First-principles data

Within LDA, a sheet of BN (P-6m2) (3 layers) is found to have a cleavage energy of 0.16 J/m². Within LDA, a sheet of Al2TeSe (R3m) (2 layers) is found to have a cleavage energy of 0.15 J/m². Within PBE+D3(BJ), an isolated sheet of Ni3CuI8 (C2/m) (2 layers) is found to have a cleavage energy of 0.32 J/m². Within PBE+D3(BJ), an isolated sheet of CdI2-type HfS2 (4 layers) is found to have a cleavage energy of 0.43 J/m². An isolated sheet of Mo3S4SeTe (Cm) (2 layers) was studied in r2SCAN+D3(BJ), where its cleavage energy equals 0.46 J/m². Within vdW-DF-C09, an isolated sheet of ZrHf2Se6 (C2/m) (1 layer) is found to have a cleavage energy of 0.42 J/m². Within rev-vdW-DF2, a sheet of Ge4SSeTe2 (Pm) (2 layers) (remark: doubtful) is found to have a cleavage energy of 0.44 J/m². Within PBE+D3(BJ), an isolated sheet of ordered GaSe0.5S0.5 (P3m1) (3 layers) is found to have a cleavage energy of 0.31 J/m². Within PBE+D3(BJ), an isolated sheet of TaS2 (R-3m) (2 layers) is found to have a cleavage energy of 0.62 J/m². An isolated sheet of Sb2Se2Te (R3m) (1 layer) was studied in LDA, where its cleavage energy equals 0.37 J/m². A sheet of LiNH2O3 (P21/c) (2 layers) was studied in optB88-vdW, where its cleavage energy equals 0.72 J/m². A sheet of Fe2PCl (P4mm) (2 layers) was studied in r2SCAN+rVV10 (remark: doubtful), where its cleavage energy equals 0.48 J/m². Within LDA, an isolated sheet of SnTaS4 (P2/m) (1 layer) is found to have a cleavage energy of 0.22 J/m². An isolated sheet of HfSSe (Cm) (1 layer) was studied in r2SCAN+D3(BJ), where its cleavage energy equals 0.32 J/m². An isolated sheet of δ-GaSe (2 layers) was studied in PBE+D3(BJ), where its cleavage energy equals 0.30 J/m². A sheet of Sb2S3 (Pnma) (1 layer) was studied in LDA, where its cleavage energy equals 0.53 J/m².